First-principles data

At the GGA-PBEsol level, ordered Hf₀.₅Zr₀.₅O₂ (space group Pmmn, orthorhombic) (remark: doubtful) shows a hole mass (harmonic mean over directions) of 1.216 m_e.
According to TPSS, YNbO4 (space group P21) (-2% biaxial strain in the (001) plane) has a hole mass (harmonic mean over directions) of 1.800 m_e, an energy relative to the unstrained cell of 10.06 meV/atom and a mean in-plane stress, positive in tension of -6.530 GPa.
At the LDA level, Sc₂In₃GaN₆ (scandium indium gallium nitride) (space group Cm, monoclinic) (+2.4% biaxial strain in the (001) plane, other dimensions held) shows a hole mass (harmonic mean over directions) of 0.670 m_e.
According to GGA-PBEsol, ordered Al₀.₅In₀.₅N (space group Cm, monoclinic) (remark: doubtful) has a hole mass (harmonic mean over directions) of 0.798 m_e.
At the GGA-PBE level, ordered InP₀.₈₇₅As₀.₁₂₅ (space group Cm, monoclinic) (-2% biaxial strain in the (010) plane) shows a hole mass (harmonic mean over directions) of 0.118 m_e, an energy relative to the unstrained cell of 8.026 meV/atom and a mean in-plane stress, positive in tension of -2.410 GPa.
At the GGA-PBE level, ordered Hf₀.₅Zr₀.₅NiSn (space group R3m, rhombohedral) (-2% uniaxial strain along [0001]) shows a hole mass (harmonic mean over directions) of 0.576 m_e, an energy relative to the unstrained cell of 4.275 meV/atom and a uniaxial stress, positive in tension of -3.712 GPa.
At the r²SCAN level, KAu₃S₂ (potassium gold sulfide) (space group C2/m, monoclinic) (+0.75% uniaxial strain along [001]) (remark: doubtful) shows a hole mass (harmonic mean over directions) of 0.365 m_e.
At the GGA-PBE level, ordered SrHf₀.₅Zr₀.₅O₃ (space group P4mm, tetragonal) (remark: doubtful) shows a hole mass (harmonic mean over directions) of 1.266 m_e.
According to GGA-PBEsol, InGa2N3 (space group Cm) (-3% biaxial strain in the (001) plane) has a hole mass (harmonic mean over directions) of 0.297 m_e, an energy relative to the unstrained cell of 26.14 meV/atom and a mean in-plane stress, positive in tension of -11.32 GPa.
According to GGA-PBEsol, AuAlSSe (space group Cc, monoclinic) (on the lattice of AgAlSSe) has a hole mass (harmonic mean over directions) of 0.592 m_e.
According to GGA-PBEsol, high tridymite (silicon(IV) oxide) (remark: doubtful) has a hole mass (harmonic mean over directions) of 1.456 m_e.
According to MS2, wurtzite aluminium nitride (+1% biaxial strain in the (10-10) plane, other dimensions held) has a hole mass (harmonic mean over directions) of 0.637 m_e.
According to GGA-PBE, YGaO₃ (yttrium gallium oxide) (space group R32, rhombohedral) (remark: doubtful) has a hole mass (harmonic mean over directions) of 2.018 m_e.
In experiments on unstrained CuI (F-43m), the hole mass is 1.4 m_e (from emission band temperature shift, exciton-electron collision emission). According to PBEsol+D3, gamma-copper monoiodide (space group F4̄3m, cubic) (-0.75% biaxial strain in the (111) plane) has a hole mass (harmonic mean over directions) of 0.433 m_e, an energy relative to the unstrained cell of 0.758 meV/atom and a mean in-plane stress, positive in tension of -0.579 GPa.
At the revPBE+D3(BJ) level, SrMgOTe (space group Cmcm) shows a hole mass (harmonic mean over directions) of 0.531 m_e.
At the mBJ level, Pb2InNbO6 (space group Amm2) (-2% biaxial strain in the (100) plane) shows a hole mass (harmonic mean over directions) of 0.885 m_e.